DFT results

PBEsol run on Al₂Si₂O₇ (001) [No. 15], 8.8 Å thick film finished: mean distance to the nearest neighbour = 1.643 Å, distance between the film's outermost nuclei = 7.204 Å, shortest distance between two atoms = 1.595 Å
PBE run on Al2CS [R3m], (11-20) surface, 13.8 Å film finished: mean distance to the nearest neighbour = 2.022 Å, distance between the film's outermost nuclei = 12.64 Å, shortest distance between two atoms = 1.843 Å